Computed values

crystal	case	theory	remark	Bader charge of the reacting Si atom in the activated complex [e]	Bader charge of the reacting O atom in the activated complex [e]	Bader charge of the reacting F atom in the activated complex [e]	Bader charge of the reacting H atom in the activated complex [e]
amorphous SiO2 with 4.1 OH per nm²	etch step (*O)3Si(OH) + HF(g) → (*O)2SiF(OH) + *OH (HF breaking the Si-O back bond), at a site where one Si atom starts bonded to O at 1.59, O at 1.61, O at 1.64, O at 1.65 Å, 1.45 nm² cell	r²SCAN+rVV10	one patch of a glass that a learned potential made; one site of one small amorphous model; the surface is metastable, as it has a lower form	3.34	-1.59	-0.80	0.69